Simulation summary

Calculations on MgZnCdS2Se [Cc] with mTASK yield a directionally averaged hole effective mass (harmonic mean) of 0.653 mₑ and a median optical excitation energy of 8.428 eV.
With MS-PBEl, we obtain for InSbSTe2 [Pm] a directionally averaged hole effective mass (harmonic mean) of 0.454 mₑ.
Calculations on Ti2FePtSb2 [I-42d] with LDA (remark: doubtful) yield a directionally averaged hole effective mass (harmonic mean) of 0.689 mₑ.
With r2SCAN+D3(BJ), we obtain for CsKS [P4/nmm] a directionally averaged hole effective mass (harmonic mean) of 1.758 mₑ.
Calculations on SnLaBiPbO6 [R3] with PBEsol yield a directionally averaged hole effective mass (harmonic mean) of 2.814 mₑ.
Calculations on an atomically thin sheet of ZrOTe [P4/nmm] (N = 2 layers) with PBEsol yield a directionally averaged hole effective mass (harmonic mean) of 0.303 mₑ.
With MVS, we obtain for In3P2As [Cc] a directionally averaged hole effective mass (harmonic mean) of 0.225 mₑ.
With r2SCAN, we obtain for B8P2As2Bi3Sb [Pm] a directionally averaged hole effective mass (harmonic mean) of 0.213 mₑ and a B4PAsSb2–B4PAsBi2 mixing energy (R3m endmembers as reference) of 1.266 meV per atom.
Calculations on Ba2Cu2O3 [C2/m] with rVV10 (remark: doubtful) yield a directionally averaged hole effective mass (harmonic mean) of 3.564 mₑ.
With PBEsol, we obtain for CaZnAs [C2/m] a directionally averaged hole effective mass (harmonic mean) of 0.650 mₑ, a Hill-averaged shear modulus GH of 27.00 GPa, a modulus of elasticity (Hill average) of 69.79 GPa, a Poisson's ratio (Voigt–Reuss–Hill average) of 0.293 and a polycrystalline longitudinal sound velocity of 4.509 km/s.
Calculations on an atomically thin sheet of CrAlSe3 [P21/m] (N = 2 layers) with rVV10 (remark: doubtful) yield a directionally averaged hole effective mass (harmonic mean) of 1.112 mₑ.
With PBEsol, we obtain for Al6SbPAs4 [Cm] a directionally averaged hole effective mass (harmonic mean) of 0.246 mₑ, a Hill-averaged shear modulus GH of 38.04 GPa, a modulus of elasticity (Hill average) of 96.72 GPa, a maximum zone-centre phonon frequency ω_max of the modelled cell of 399.9 1/cm, an Al3PAs2–Al3SbAs2 mixing energy (Imm2 endmembers as reference) of 9.006 meV per atom and a Poisson's ratio (Voigt–Reuss–Hill average) of 0.271.
With vdW-DF-C09, we obtain for a sheet of CaOCl [C2/m] (2 layers) a directionally averaged hole effective mass (harmonic mean) of 1.721 mₑ.
Calculations on Y2Ga4ScAlN8 [Amm2] with N12 (remark: doubtful) yield a directionally averaged hole effective mass (harmonic mean) of 2.289 mₑ.
Calculations on Al4SnGeTe2 [I-4] with r2SCAN yield a directionally averaged hole effective mass (harmonic mean) of 0.224 mₑ, an Al2GeTe–Al2SnTe mixing energy (I-42d endmembers as reference) of 7.130 meV per atom, a Hill-averaged shear modulus GH of 29.18 GPa, a modulus of elasticity (Hill average) of 73.60 GPa, a Poisson's ratio (Voigt–Reuss–Hill average) of 0.261 and a polycrystalline longitudinal sound velocity of 4.729 km/s.
With r2SCAN+rVV10, we obtain for Nb2Co2GaSb [I-42d] a directionally averaged hole effective mass (harmonic mean) of 0.567 mₑ.
Calculations on RbKBa4Bi2O10 [C2/m] with r2SCAN (remark: doubtful) yield a directionally averaged hole effective mass (harmonic mean) of 1.862 mₑ.
With PBEsol, we obtain for HfSn2GeO8 [Cmmm] a directionally averaged hole effective mass (harmonic mean) of 1.671 mₑ, a Hill-averaged shear modulus GH of 99.93 GPa, a modulus of elasticity (Hill average) of 257.9 GPa, a Poisson's ratio (Voigt–Reuss–Hill average) of 0.290 and a polycrystalline longitudinal sound velocity of 6.771 km/s.
With r2SCAN+D3(BJ), we obtain for a sheet of WSSe [Pnnm] (3 layers) a directionally averaged hole effective mass (harmonic mean) of 0.848 mₑ.
Calculations on SrSbO3 [C2/m] with PBEsol (remark: doubtful) yield a directionally averaged hole effective mass (harmonic mean) of 0.838 mₑ.
With HLE17, we obtain for Pt3PdS8 [R-3m] a directionally averaged hole effective mass (harmonic mean) of 2.018 mₑ.
Calculations on La3NOS2 [C2/m] with r2SCAN+D3(BJ) (remark: doubtful) yield a directionally averaged hole effective mass (harmonic mean) of 2.822 mₑ.
With r2SCAN+D3(BJ), we obtain for Al2CS [I-42d] (remark: doubtful) a directionally averaged hole effective mass (harmonic mean) of 0.520 mₑ.
With r2SCAN, we obtain for SiCO4 [P1] (remark: doubtful) a directionally averaged hole effective mass (harmonic mean) of 4.075 mₑ.